Calculated properties

We ran HSE06 on MgNbVO6 (space group #8) and found that its calculated band gap is 4.14 eV. We ran MACE-MPA-0 (machine-learned potential) on Cu5CoPd3Pt (space group #25) and found that its formation energy is -0.04 eV per atom. We ran WC on Ta3Nb4Fe (space group #123) (moments aligned ferromagnetically) and found that its density of states within about 0.4 eV of the Fermi level is 1.063 states/eV per atom, its spin polarisation near the Fermi level is 2.99 % and its largest spin moment on one atom is 1.033 μB. When Mg2SnCdS4 (space group C2/m) (on the lattice of Mg2SnCdSe4) is calculated with PBEsol, the shear modulus (Hill average) is 22.33 GPa, the Young's modulus (Hill average) is 56.21 GPa, the Poisson's ratio (Hill average) is 0.258, the longitudinal speed of sound in a polycrystal is 4.261 km/s and the transverse speed of sound in a polycrystal is 2.432 km/s.